Simulation summary

| compound | symmetry | system | theory | remark | result |
|---|---|---|---|---|---|
| Ba2CoB2O6 | C2/m | (010) surface, 7.9 Å film | DFT (PBEsol) | not the ground state | surface formation energy 0.88 J m⁻² |
| Sr2Ag2Zn | C2/m | - | MACE-MPA-0 (machine-learned potential) | - | Hill-averaged shear modulus GH 13.66 GPa; VRH Young's modulus 35.33 GPa; Poisson's ratio (Voigt–Reuss–Hill average) 0.294; longitudinal sound speed in the polycrystalline material 2.934 km/s; isotropic aggregate VS 1.586 km/s; Debye characteristic temperature from elastic data 173.7 K |
| Ca8As5P | I-4 | neutral interstitial As (As_i), 28 atoms/cell | DFT-LDA | - | N(E) within ~0.4 eV of EF 0.280 states/eV per atom |
| AlGa5N3P3 | Cm | - | MS1 | - | calculated largest Eg near the Fermi energy 0.398 eV; calculated energy of the lowest unoccupied state relative to the highest occupied state 0.398 eV |
| Ti3NbO8 | C2/m | neutral O vacancy (V_O) (site 2 of 3), 36-atom supercell, elemental reference states | r2SCAN+rVV10 | - | defect formation enthalpy ΔHf 5.95 eV |
| RhIr3Si4 | Pm | neutral interstitial Ir (Ir_i), 32 atoms/cell | r2SCAN meta-GGA | doubtful: a label or description may not fit the structure that was computed | maximum host-atom displacement 2.260 angstrom |
| Ga2Zn2Au5 | C2/m | - | MACE-MPA-0 (machine-learned potential) | - | Hill-averaged shear modulus GH 14.30 GPa; VRH Young's modulus 40.49 GPa; Poisson's ratio (Voigt–Reuss–Hill average) 0.416; longitudinal sound speed in the polycrystalline material 2.805 km/s; isotropic aggregate VS 1.064 km/s; Debye characteristic temperature from elastic data 136.3 K |
| SnCu2MgTe4 | I-42m | - | HSE06 hybrid DFT | - | calculated energy of the lowest unoccupied state relative to the highest occupied state 0.986 eV |
| TaCaGe | P4/nmm | neutral Ta vacancy (V_Ta), 24 atoms/cell | HSE12s | - | N(E) within ~0.4 eV of EF 0.542 states/eV per atom |
| YCrO3 | Pnma | (001) surface, 7.8 Å film | r2SCAN meta-GGA | not the ground state | nearest-neighbor distance averaged over all atoms 2.003 angstrom; film thickness measured between the outermost atomic centers 6.915 angstrom; minimum nearest-neighbour distance 1.897 angstrom |
| CuCoTi2 | Fm-3m | Cd substitutional on Cu (Cd_Cu), 1 out of 8 | LDA (VWN) | - | N(E) within ~0.4 eV of EF 1.243 states/eV per atom |
| orthorhombic Mn2Ca3O7 | Cmc21 | Cl substitutional on O (Cl_O) (site 3 of 4), 1 out of 28 | DFT (PBEsol) | not the ground state | substitution energy 3.08 eV |
| Sr2RuGa3 | P63/mmc | neutral Sr vacancy, 36-atom cell, from the pure elements | SevenNet-0 (machine-learned potential) | - | defect formation enthalpy ΔHf 0.90 eV |
| CoFe3Nb2 | P63/mmc | Al substitutional on Fe (Al_Fe), 1 out of 18 | r2SCAN+rVV10 | doubtful: it includes the strain energy of another functional's geometry | substitution energy -0.96 eV |
| GaIn2PAs2 | P3m1 | neutral Ga-on-In antisite defect (Ga_In) (site 1 of 4), 48 atoms/cell | r2SCAN meta-GGA | - | mean radial shift ⟨Δr⟩ of the defect's first neighbours (negative if inward) -0.132 angstrom; maximum host-atom displacement 0.169 angstrom |
| CdMgCs2P2 | P-4m2 | Sb substitutional on Cd (Sb_Cd), 1 out of 8 | DFT (PBEsol) | - | substitution energy 1.87 eV |
| magnesium zirconate | R-3 | (11-20) face, d_slab = 5.3 Å | HSE06 hybrid DFT | - | nearest-neighbor distance averaged over all atoms 1.969 angstrom; film thickness measured between the outermost atomic centers 4.665 angstrom; minimum nearest-neighbour distance 1.912 angstrom |
| hcp iron | P63/mmc | substitutional Cr impurity (Cr_Fe), 1 out of 36 | DFT (PBEsol) | doubtful | a-axis lattice constant 2.431 angstrom; unit cell dimension c 3.854 angstrom; avg. dopant–NN distance (12 neighbors) 2.417 angstrom; relative change in volume per atom 0.526 % |
| MoTa2N3 | P-6m2 | neutral Mo-on-Ta antisite defect (Mo_Ta), 24-atom supercell, elemental reference states | DFT (PBEsol) | - | defect formation enthalpy ΔHf 1.42 eV |
| V2SnO6 | Cm | - | MACE-MPA-0 (machine-learned potential) | - | Debye characteristic temperature from elastic data 472.1 K |
| PtIrSi | F-43m | (110) face, d_slab = 11.9 Å | HSE06 hybrid DFT | - | work function 5.14 eV |
| BeSrSbH | P3m1 | - | HSE06 hybrid DFT | - | a-axis lattice constant 4.223 angstrom; unit cell dimension c 4.921 angstrom; calculated density 4.795 g/cc; nearest-neighbor distance averaged over all atoms 1.980 angstrom; minimum nearest-neighbour distance 1.458 angstrom |
| AlZnBaSi2 | I-4m2 | neutral Ba vacancy (V_Ba), 25 atoms/cell | DFT (PBEsol) | - | N(E) within ~0.4 eV of EF 0.333 states/eV per atom |
| PdSe6Br2 | P-1 | Te substituting for Br, 1 in 6 | r2SCAN+D3(BJ) | - | a-axis lattice constant 4.373 angstrom; lattice parameter b 7.582 angstrom; unit cell dimension c 8.000 angstrom; avg. dopant–NN distance 2.585 angstrom; relative change in volume per atom -0.358 % |
| Cs3SbTe3 | R3m | Ge substitutional on Sb (Ge_Sb), 1 out of 4 | r2SCAN+rVV10 | - | substitution energy 0.68 eV |
| AlCuCa | I4/mmm | - | MS0 | doubtful: it includes the strain energy of another functional's geometry | formation energy -0.26 eV per atom |
| L12 Pt3In | Pm-3m | Fe substituting for In, 1 in 8 | DFT (PBEsol) | doubtful | total spin magnetic moment of the cell 4.668 Bohr magnetons |
| IrCs4O4 | C2/m | - | DFT (PBEsol) | - | maximum atom-resolved spin moment 1.122 Bohr magnetons |
| monoclinic TbHO2 | - | (010) face, d_slab = 7.3 Å | DFT (PBEsol) | - | surface formation energy 0.97 J m⁻² |
| sodium thiocarbonate | C2/c | - | r2SCAN meta-GGA | - | a-axis lattice constant 10.00 angstrom; lattice parameter b 6.331 angstrom; unit cell dimension c 8.517 angstrom |
| Al3CuNb2 | P63/mmc | (10-10) face, d_slab = 13.3 Å | HISS | - | calculated Eg 0.00 eV |
| TaZr7C4N4 | Pm | Mo substitutional on Zr (Mo_Zr) (site 3 of 7), 1 out of 21 | r2SCAN+SOC | - | N(E) within ~0.4 eV of EF 0.293 states/eV per atom |